Calculated properties

r2SCAN meta-GGA gives Zn6HfMg (Amm2) a bare intraband plasma frequency ħω_p of 4.86 eV, a minimum Drude plasma frequency over polarization directions of 4.41 eV, a lowest plasmon frequency of 13.33 eV, a negative of the ratio of the real to the imaginary part of the permittivity at 633 nm of 0.08, a solar absorptance αs (opaque) of 36 % and a luminous transmittance of a 10 nm thick film of 17 %. r2SCAN meta-GGA gives Co2Al5 (P63/mmc) a bare intraband plasma frequency ħω_p of 2.26 eV, a minimum Drude plasma frequency over polarization directions of 1.78 eV, a lowest plasmon frequency of 18.55 eV, a solar absorptance αs (opaque) of 47 %, a luminous transmittance of a 10 nm thick film of 21 % and a hyperbolic window width of 0.00 eV.